ordered Mg0.125Zn0.875Se (space group F-43m), point defect Pt_Zn, ordered alloy, Wyckoff position 4b coordinated by 4 Se atoms at 2.47 Å on average, in the growth limit that minimizes the defect formation energy, with Pt and Zn chemical potentials of -0.21 and -1.12 eV referenced to the pure elements / r2SCAN with HSE06 band edges (remark: not checked against measurements) / formation energy with Fermi level at valence band top (charge +1) 1.25 eV / formation energy with Fermi level at valence band top (charge 0) 2.04 eV / formation energy with Fermi level at valence band top (charge -1) 3.77 eV / formation energy with Fermi level at valence band top (charge -2) 6.01 eV / formation energy with Fermi level in mid gap 2.04 eV
ordered Ga0.25Al0.75P (space group P-43m), point defect K_Ga, chemically ordered alloy, growth conditions giving the lowest formation energy, Δμ(K) = -0.84 eV, Δμ(Ga) = -0.66 eV with respect to elemental K and Ga / r2SCAN with HSE06 band edges + a polaron self-interaction correction (remark: not converged with the cell's size; not checked against measurements) / formation energy with Fermi level at valence band top (charge -1) 5.38 eV / formation energy with Fermi level in mid gap 4.23 eV
tetragonal lead(II) titanate, point defect Mn_i, best-case growth conditions for incorporation, μ_Mn = -1.57 eV with the elemental standard state as zero / r2SCAN with HSE06 band edges (remark: a lower state may be missing; not checked against measurements) / formation energy with Fermi level at valence band top (charge +3) -3.45 eV / formation energy with Fermi level at valence band top (charge +2) -1.75 eV / formation energy with Fermi level at valence band top (charge +1) 1.21 eV / formation energy with Fermi level in mid gap 1.13 eV
ordered In0.5Al0.5P (space group P-4m2), point defect Pt_In, dopant-favourable growth limit, (Δμ_Pt, Δμ_In) = (-1.34, -0.24) eV with respect to the elements / r2SCAN with HSE06 band edges (remark: not checked against measurements) / formation energy with Fermi level at valence band top (charge +2) 2.19 eV / formation energy with Fermi level at valence band top (charge +1) 2.22 eV / formation energy with Fermi level at valence band top (charge 0) 2.78 eV / formation energy with Fermi level at valence band top (charge -1) 3.90 eV / formation energy with Fermi level at valence band top (charge -2) 5.62 eV / formation energy with Fermi level in mid gap 2.77 eV
rhombohedral barium metatitanate, point defect Cl_O, Δμ_i = 0 for all elements, relative to the elemental phases / hybrid DFT (HSE06) (remark: not checked against measurements) / formation energy with Fermi level at valence band top (charge +1) -0.10 eV
orthorhombic diantimony triselenide, point defect B_Se, 4c site, 5 Sb neighbors, mean distance 3.00 Å, chemical potentials giving the lowest formation energy: Δμ(B) = -0.08 eV, Δμ(Se) = -0.48 eV (elemental references) / r2SCAN+rVV10 with HSE06 band edges (remark: a lower state may be missing; an unsure finite-size correction; not checked against measurements) / formation energy with Fermi level at valence band top (charge +5) -1.13 eV
hexagonal La2O3 (space group P-3m1), Ir on La's site, in the growth that favours it most, with chemical potentials relative to the elements of 0 eV for Ir and -6.75 eV for La / r2SCAN with HSE06 band edges (remark: an unsure finite-size correction; not checked against measurements) / formation energy with Fermi level at valence band top (charge -4) 15.84 eV
ordered Ga0.75Al0.25P (space group P-43m), point defect Fe_Ga, chemically ordered alloy, growth conditions giving the lowest formation energy, Δμ(Fe) = -0.09 eV, Δμ(Ga) = -0.25 eV with respect to elemental Fe and Ga / r2SCAN with HSE06 band edges (remark: not checked against measurements) / formation energy with Fermi level at valence band top (charge +2) 2.41 eV / formation energy with Fermi level at valence band top (charge 0) 1.49 eV / formation energy with Fermi level at valence band top (charge -1) 2.54 eV / formation energy with Fermi level at valence band top (charge -2) 4.66 eV / formation energy with Fermi level in mid gap 1.40 eV